CdSnSiO5 (C2/c), at 8 GPa by HSE06 hybrid DFT → wavenumber of the lowest-lying optical phonon at the Brillouin zone centre (negative if imaginary) 24.26 cm⁻¹
trigonal Y₃AsTe₂ (P3̄m1), (0001)-plane biaxial strain: +1.5%, cell clamped out of plane by DFT (PBEsol) → wavenumber of the lowest-lying optical phonon at the Brillouin zone centre (negative if imaginary) 80.35 cm⁻¹